1. Hf2O (P-3m1): r²SCAN volume 15.2 Å³/atom
2. Ti2Ta (I4/mmm): PBE density 8.72 g/cm³, energy above competing phases 94 meV/atom, cohesive energy 6.14 eV/atom, states at Fermi level 2.13 per eV per atom